First-principles data

As2Se3, Sb substituting for Se (site 3 of 3) in a sheet, 1 in 18
functional: DFT-PBEsol
remark: doubtful
work function: 5.06 eV

NiCoGeSi (Pmc2_1), (010)-oriented surface, film thickness 17.8 Å
functional: DFT (r2SCAN)
work function: 4.31 eV

Ni2CoSi6 (Immm), (100)-oriented surface, film thickness 5.7 Å
functional: DFT-PBE
work function: 4.88 eV

orthorhombic NiGe (Pnma), (010) surface, 7.0 Å film
functional: DFT-PBEsol
work function: 4.63 eV

LaTiAl4 (P6/mmm), (11-20) surface, 6.7 Å film
functional: DFT (r2SCAN)
work function: 3.94 eV

η2-AlCu (C2/m), (100) surface, 10.9 Å film
functional: DFT-PBE
work function: 4.07 eV

SnMg2Li (Cm), (010)-oriented surface, film thickness 4.9 Å
functional: DFT (LDA)
work function: 3.56 eV

indium (In), (001) surface slab, thickness of about 11 Å, with substitution of the outermost In by Cu
functional: DFT (r2SCAN)
work function: 3.95 eV

ZrTiCN (P4/mmm), (110)-oriented surface, film thickness 4.5 Å
functional: DFT (LDA)
work function: 3.21 eV

Al4CuIr (I422), (100)-oriented surface, film thickness 9.1 Å
functional: DFT-PBE
work function: 4.23 eV

α-molybdenum disilicide (I4/mmm), (001)-oriented surface, film thickness 3.9 Å
functional: WC
work function: 4.46 eV
measured: MoSi2 (I4/mmm): work function 4.73 eV

dibarium nitride (Ba2N) (R-3m), (11-20)-oriented surface, film thickness 4.0 Å
functional: DFT-PBE
work function: 1.74 eV